Simulation summary

With SCAN, we obtain for the (0001) surface of TaMo4 (space group R-3m) (9.1 Å film) an electron work function of 4.01 eV.

Calculations on In2Ga2As2BiSb (space group #6) with DFT-PBEsol yield a D_calc of 6.051 g cm⁻³, an average nearest-neighbor distance of 2.559 Å, an average nearest-neighbor distance around Bi (CN = 4) of 2.747 Å and an average nearest-neighbor distance around Sb (CN = 4) of 2.701 Å.